First-principles data

A C atom (bonded to 3 H and C) of gaseous (ethyldimethylamine)trihydridoaluminium (AlH3(NEtMe2)) (isolated molecule) was studied in HSE06 ΔSCF on r2SCAN+rVV10 geometries (remark: its lab check passed, but lacked some of these elements), where its core-level C 1s binding energy (from the vacuum level, calibrated to one measured line) equals 290.98 eV and its core-level C 1s binding-energy shift (relative to C bonded to 4 H in gaseous CH4) equals 0.14 eV.
SiH4 on clean GaN(10-10) (coverage 1.01 per nm², intact) was studied in HSE06-D3//r2SCAN+rVV10 (remark: not checked against measurements; at best metastable, as a reacted form is lower in r2SCAN+rVV10), where its adsorption energy (negative if bound) equals -0.58 eV.
Within PBE0-D4//rev-vdW-DF2, solid Ni(C12H28NP2SeTe)2 (C12H28NP2SeTe has SMILES CC(C)P(=[Se])(N=P([Te-])(C(C)C)C(C)C)C(C)C) (molecular crystal, space group P-1, 1 formula unit per primitive cell) (remark: the same calculation in rev-vdW-DF2 missed its lab check on differences between like compounds; melting and decomposition are ignored; this method overstates metal-organics' vapor pressures, on average over tenfold; a very soft mode may overstate the entropy and pressure) is found to have a log10 of the vapor pressure in Pa (25 °C) of -12.9, a log10 of the vapor pressure in Pa (300 °C) of 3.1, a log10 of the vapor pressure in Pa (350 °C) of 4.4, a log10 of the vapor pressure in Pa (400 °C) of 5.6 and a sublimation temperature at a vapor pressure of 1 Torr of 543 K.
Within r2SCAN+rVV10, the reaction HfCl4 → HfCl3* + Cl* at a full inhibitor layer of diethyl disulfide (bound by Et2S2 → 2 C2H5S*; 2.5 per nm²) on bare Ru(0001) surface (1.57 nm² cell) (remark: not checked against measurements; the inhibitors move aside, over an unknown barrier) is found to have a reaction energy (from the separated reactants to the adsorbed products) of -1.07 eV.